Simulation summary

1. Hg2AsBr [R3m]: SevenNet-0 (machine-learned potential) V/N 33.5 A^3/atom
2. W3Mo3Co7 [R3m], +1% uniaxial strain along [0001]: PET-OMat-S (machine-learned potential) V/N 12.8 A^3/atom
3. ordered Sn0.5Si0.5O2 [Cmmm], +1.5% biaxial strain in the (001) plane: PET-OMat-S (machine-learned potential) V/N 10.4 A^3/atom
4. ordered Ag3P0.5As0.5 [P-6m2]: PET-OMAD-S (machine-learned potential) V/N 17.6 A^3/atom